DFT results

Calculations on the band of the rock of CH3 bonded to N (the 2nd highest in wavenumber of 4 such; one mode per cell) at the reacting site after the step Hf-O-H* + SiH(NMe2)3 → Hf-O-SiH(NMe2)2* + HNMe2 (earlier: HfCl4 binds at O-H and loses Cl as HCl, then H2O replaces the grafted group's Cl with OH, releasing HCl (three times)) on (101)-oriented alpha-cristobalite SiO2 with 4.9 Q3 Si-OH surface sites per nm² (1.6 nm² supercell) with DFT-PBEsol (remark: such values missed their lab check in r2SCAN+rVV10; the product may have lower forms) yield a harmonic normal-mode frequency of 1220 cm-1.